DFT results

* CoGa₂TeO₆ (space group C2/c): r2SCAN+U shifted to the HSE06 gap long-wavelength index of refraction 2.05, high-frequency relative permittivity 4.19, 589 nm refractive index 2.10, long-wavelength refractive-index anisotropy 0.099, Δn(589 nm) 0.112, Abbe number 25
* RbPbScBr₆ (space group P3̄1c): r2SCAN shifted to the HSE06 gap + SOC long-wavelength index of refraction 1.90, high-frequency relative permittivity 3.60, 589 nm refractive index 1.97, long-wavelength refractive-index anisotropy 0.078, Δn(589 nm) 0.101, Abbe number 16
* TlCoF4 (space group C2/c): r2SCAN+U shifted to the HSE06 gap long-wavelength index of refraction 1.87, high-frequency relative permittivity 3.49, 589 nm refractive index 1.97, long-wavelength refractive-index anisotropy 0.100, Δn(589 nm) 0.149, Abbe number 7.4
* C₁₀H₈Br₂N₂Pb (space group C2/c): r2SCAN+rVV10 shifted to the HSE06 gap long-wavelength index of refraction 1.93, high-frequency relative permittivity 3.71, 589 nm refractive index 2.01, long-wavelength refractive-index anisotropy 0.322, Δn(589 nm) 0.378, direct absorption onset at α = 1 μm⁻¹ 3.10 eV
* NaBiCd₂O₄ (space group I4̄m2): r2SCAN shifted to the HSE06 gap long-wavelength index of refraction 2.53, high-frequency relative permittivity 6.39, 589 nm refractive index 2.83, long-wavelength refractive-index anisotropy 0.075, Δn(589 nm) 0.221, direct absorption onset at α = 1 μm⁻¹ 1.49 eV
* KLiNp2Br8 (space group P-1): r2SCAN+rVV10 shifted to the HSE06 gap long-wavelength index of refraction 1.81, high-frequency relative permittivity 3.28, 589 nm refractive index 1.86, long-wavelength refractive-index anisotropy 0.108, Δn(589 nm) 0.137, Abbe number 23
* FeZrBr₆ (space group C2/c): r2SCAN+U+rVV10 shifted to the HSE06 gap long-wavelength index of refraction 2.10, high-frequency relative permittivity 4.42, 589 nm refractive index 2.21, long-wavelength refractive-index anisotropy 0.047, Δn(589 nm) 0.062, Abbe number 12
* C₁₁H₁₉NO₅ (space group P2₁): r2SCAN+rVV10 shifted to the HSE06 gap long-wavelength index of refraction 1.57, high-frequency relative permittivity 2.48, 589 nm refractive index 1.59, long-wavelength refractive-index anisotropy 0.015, Δn(589 nm) 0.016, Abbe number 65
* Rb₂KGaBr₄ (space group P2/m): r2SCAN+rVV10 shifted to the HSE06 gap long-wavelength index of refraction 1.77, high-frequency relative permittivity 3.13, 589 nm refractive index 1.82, long-wavelength refractive-index anisotropy 0.011, Δn(589 nm) 0.012, Abbe number 22
* KCu₂InF₈ (space group I422): r2SCAN shifted to the HSE06 gap long-wavelength index of refraction 1.50, high-frequency relative permittivity 2.26, 589 nm refractive index 1.51, long-wavelength refractive-index anisotropy 0.021, Δn(589 nm) 0.024, Abbe number 69
* TlPb₂LaBr₈ (space group P2/m): r2SCAN+rVV10 shifted to the HSE06 gap long-wavelength index of refraction 2.05, high-frequency relative permittivity 4.21, 589 nm refractive index 2.14, long-wavelength refractive-index anisotropy 0.055, Δn(589 nm) 0.057, Abbe number 16
* K₂ThGeTe₄ (space group P2/m): r2SCAN+rVV10 shifted to the HSE06 gap long-wavelength index of refraction 2.87, high-frequency relative permittivity 8.21, 589 nm refractive index 3.51, long-wavelength refractive-index anisotropy 0.415, Δn(589 nm) 0.880, direct absorption onset at α = 1 μm⁻¹ 2.17 eV
* Li2SrCaBi2 (space group P-3m1): r2SCAN shifted to the HSE06 gap + SOC long-wavelength index of refraction 3.38, high-frequency relative permittivity 11.4, 589 nm refractive index 4.07, long-wavelength refractive-index anisotropy 0.200, Δn(589 nm) 0.364, direct absorption onset at α = 1 μm⁻¹ 0.88 eV
* Sr₂CmNbO₆ (space group P2₁/c): r2SCAN shifted to the HSE06 gap long-wavelength index of refraction 2.05, high-frequency relative permittivity 4.22, 589 nm refractive index 2.11, long-wavelength refractive-index anisotropy 0.010, Δn(589 nm) 0.011, Abbe number 27
* CsKNaBi (space group P3̄m1): r2SCAN+rVV10 shifted to the HSE06 gap long-wavelength index of refraction 2.80, high-frequency relative permittivity 7.83, 589 nm refractive index 2.84, long-wavelength refractive-index anisotropy 0.149, Δn(589 nm) 0.239, direct absorption onset at α = 1 μm⁻¹ 0.78 eV
* ZnCrPuO₆ (space group P3̄1c): r2SCAN shifted to the HSE06 gap long-wavelength index of refraction 2.80, high-frequency relative permittivity 7.81, 589 nm refractive index 2.77, long-wavelength refractive-index anisotropy 0.600, Δn(589 nm) 0.759, direct absorption onset at α = 1 μm⁻¹ 1.78 eV
* LiAg2Cl4 (space group Imma): r2SCAN shifted to the HSE06 gap long-wavelength index of refraction 2.82, high-frequency relative permittivity 7.93, 589 nm refractive index 1.15, long-wavelength refractive-index anisotropy 0.381, Δn(589 nm) 0.867, direct absorption onset at α = 1 μm⁻¹ 0.96 eV
* Fr₂NaYCl₆ (space group Fm3̄m): r2SCAN+rVV10 shifted to the HSE06 gap long-wavelength index of refraction 1.70, high-frequency relative permittivity 2.89, 589 nm refractive index 1.72, Abbe number 46, direct absorption onset at α = 1 μm⁻¹ 6.67 eV, calculated absorption onset relative to the band gap 0.14 eV
* ScCrTaO₆ (space group P4₂nm): r2SCAN+U shifted to the HSE06 gap long-wavelength index of refraction 2.46, high-frequency relative permittivity 6.04, 589 nm refractive index 2.92, long-wavelength refractive-index anisotropy 0.077, Δn(589 nm) 0.295, direct absorption onset at α = 1 μm⁻¹ 1.73 eV
* CsCoRe₂O₈ (space group C2/m): r2SCAN+U shifted to the HSE06 gap long-wavelength index of refraction 2.49, high-frequency relative permittivity 6.18, 589 nm refractive index 2.32, long-wavelength refractive-index anisotropy 0.706, Δn(589 nm) 0.565, direct absorption onset at α = 1 μm⁻¹ 0.75 eV
* Fe₂ScSnO₆ (space group P1): r2SCAN+U shifted to the HSE06 gap long-wavelength index of refraction 2.12, high-frequency relative permittivity 4.49, 589 nm refractive index 2.21, long-wavelength refractive-index anisotropy 0.050, Δn(589 nm) 0.057, direct absorption onset at α = 1 μm⁻¹ 3.17 eV
* MnSO4 (space group C2/c): r2SCAN+U shifted to the HSE06 gap long-wavelength index of refraction 1.63, high-frequency relative permittivity 2.65, 589 nm refractive index 1.64, long-wavelength refractive-index anisotropy 0.062, Δn(589 nm) 0.065, Abbe number 64
* Li₇AuN₂ (space group Cmmm): r2SCAN shifted to the HSE06 gap + SOC long-wavelength index of refraction 3.86, high-frequency relative permittivity 14.9, 589 nm refractive index 3.86, long-wavelength refractive-index anisotropy 1.898, Δn(589 nm) 1.123, direct absorption onset at α = 1 μm⁻¹ 0.23 eV
* BiCuTe₂ (space group Pnma): r2SCAN+rVV10 shifted to the HSE06 gap long-wavelength index of refraction 4.23, high-frequency relative permittivity 17.9, 589 nm refractive index 5.14, long-wavelength refractive-index anisotropy 0.443, Δn(589 nm) 0.917, direct absorption onset at α = 1 μm⁻¹ 1.21 eV